Simulation summary

1. (101)-oriented alpha-cristobalite SiO$_{2}$ with 4.9 Q3 Si-OH surface sites per nm², band of the antisymmetric Hf-Cl stretch of Cl bonded to Hf (one mode per cell) at the reacting site after the step Ge-O-H* + HfCl4 → Ge-O-HfCl3* + HCl (earlier: GeCl4 binds at O-H and loses Cl as HCl, then H2O replaces the grafted group's Cl with OH, releasing HCl (three times)), A$_{cell}$ = 1.6 nm²: DFT-PBEsol (remark: not checked against measurements; the product may have lower forms; less sure, as it couples to atoms that were held) infrared intensity per cell for polarization perpendicular to the surface 0.2 km/mol